At the HSE06 level, a Cl interstitial defect in rock-salt PbS (remark: the guest may have taken a host atom's site) shows a nearest-neighbour Cl–Pb distance, charge state +1 of 3.04 Å.